{"formula": "Ru(C2H5)Cp(CO)2 adsorbed on Ru(0001) precovered with 10.1 H per nm²", "case": "periodic surface cell of 1.59 square nanometres", "xc": "optB88-vdW//rev-vdW-DF2", "remark": "the same calculation in rev-vdW-DF2 missed its lab check on clean surfaces; the search may have missed a lower arrangement of the layer", "adsorption energy (negative if bound) [eV]": -2.38, "change in adsorption energy from the clean surface (positive if weaker) [eV]": 0.26}
{"formula": "Zn(iPr)2 adsorbed on hydroxylated α-Al2O3(0001), with 15.3 bridging OH per nm²", "case": "adsorbed as the whole molecule, 0.73 per square nanometre", "xc": "HSE06-D3//r²SCAN+rVV10", "remark": "not checked against measurements", "adsorption energy (negative if bound) [eV]": -1.03}
{"formula": "AlMe2Cl adsorbed on amorphous SiO2 with 4.1 F per nm²", "case": "adsorbed as the whole molecule, 0.69 per square nanometre", "xc": "CCSD(T)-corrected RPA+rSE//r²SCAN+rVV10", "remark": "not checked against measurements; one small patch, and a learned potential made the glass; counts from the monomer, though the vapour can be largely dimers; the surface is metastable, as it has a lower form; at best metastable, as a reacted form is lower in r2SCAN+rVV10", "adsorption energy (negative if bound) [eV]": -0.60}
{"formula": "aniline adsorbed on chlorinated monoclinic HfO2(-111), with 2.3 terminal Cl and 6.9 bridging Cl per nm²", "case": "adsorbed as the whole molecule, 0.76 per square nanometre", "xc": "ωB97M-V//r²SCAN+rVV10", "remark": "not checked against measurements", "adsorption energy (negative if bound) [eV]": -0.73}
{"formula": "CF2O adsorbed on Rh(111)", "xc": "optB88-vdW//rev-vdW-DF2", "remark": "the same calculation in rev-vdW-DF2 missed its lab check", "adsorption energy (negative if bound) [eV]": -0.61, "formation energy (against H2O(g), CH4(g), HF(g) and H2(g)) [eV]": 2.07}
{"formula": "SiH4 adsorbed on β-Si3N4(0001) with 6.0 NH2 and 6.0 NH per nm²", "case": "coverage 0.67 per nm², intact", "xc": "ωB97M-V//r²SCAN+rVV10", "remark": "not checked against measurements", "adsorption energy (negative if bound) [eV]": -0.27}
{"formula": "HfCl4 on the 2×1 Si(100) surface, each dimer half OH- and half H-terminated, with the OH ends all on one side of the row", "case": "adsorbed as the whole molecule, 0.85 per square nanometre", "xc": "RPA+rSE@PBEsol//r²SCAN+rVV10", "remark": "not checked against measurements", "adsorption energy (negative if bound) [eV]": -1.39}
{"formula": "CpH adsorbed on bare NiSi(010), in the setting Pnma, whose b is the shortest axis", "case": "adsorbed as the whole molecule, 0.89 per square nanometre", "xc": "vdW-DF2", "remark": "not checked against measurements; the thin slab distorts; the surface is metastable, as it has a lower form", "adsorption energy (negative if bound) [eV]": -1.29}
{"formula": "cyclo[CH2CH2CH2CHCH] adsorbed on Si-terminated TiSi(210) (axes b < c < a)", "xc": "RPBE//rev-vdW-DF2", "remark": "the same calculation in rev-vdW-DF2 missed its lab check", "adsorption energy (negative if bound) [eV]": 0.06, "formation energy (against CH4(g) and H2(g)) [eV]": 5.43}
{"formula": "AlMe3 adsorbed on fluorinated bixbyite In2O3(111), with 3.4 bridging F per nm²", "case": "adsorbed as the whole molecule, 0.56 per square nanometre", "xc": "ωB97M-V//r²SCAN+rVV10", "remark": "not checked against measurements; counts from the monomer, though the vapour can be largely dimers; at best metastable, as a reacted form is lower in r2SCAN+rVV10", "adsorption energy (negative if bound) [eV]": -2.06}
{"formula": "MoOCl3 adsorbed on Mo(110) already carrying 23.2 B adatoms per square nanometre", "case": "periodic surface cell of 1.12 square nanometres", "xc": "rev-vdW-DF2", "remark": "this method missed its lab check on clean surfaces", "adsorption energy (negative if bound) [eV]": -3.41}
{"formula": "SiH4/Al(111), clean surface", "case": "adsorbed as the whole molecule, 0.91 per square nanometre", "xc": "r²SCAN+rVV10", "remark": "this method missed its lab check", "adsorption energy (negative if bound) [eV]": -0.19}